Computed values

CaPd3P [Aea2] was studied in DFT-r2SCAN, where its electrons per atom (filled shells, Pd 4d) equals 9.3, its band centre from the Fermi level (filled shells, Pd 4d) equals -3.12 eV, its electrons per atom (filled shells, P 3p) equals 3.8 and its band centre from the Fermi level (filled shells, P 3p) equals -4.55 eV.